First-principles data

compound & space group & functional & net magnetic moment [μB/atom] \\
\hline
CaMgSb & #139 & r2SCAN & 0.00 \\
SrRh$_{2}$Zn$_{2}$ & #139 & PBE & 0.00 \\